Hf-site Lu in m-HfO2 (charge 0, spin 1/2, about C1 symmetry, nucleus: Lu with 7 O at 2.14 to 2.33 Å, part of the defect, 2.25 Å from the atom with the most spin) was studied in DD-PBE0 on HSE06 geometries (remark: a lower, rearranged state exists), where its ∫(ρ↑ − ρ↓) dV over the atom's Voronoi cell equals -0.002 electrons.